Simulation summary

reaction Ir(Me-amd)(CO)2* + H* → Ir(CO)2* + HMe-amd* on Si-terminated IrSi(011) (axes b < a < c), HMe-amd: N,N'-dimethylacetamidine, Me-amd: N,N'-dimethylacetamidinate | rev-vdW-DF2 | Ir-N separation at the saddle point for the dissociating bond 2.31 Å | d<sub>TS</sub>(N-H), forming bond 1.43 Å | magnitude of the imaginary frequency at the transition state in the rigid-slab approximation 594 cm⁻¹ | net atomic Bader charges summed over the adsorbate in the transition state -1.00 e | ZPE correction to E<sub>a</sub>,fwd -0.05 eV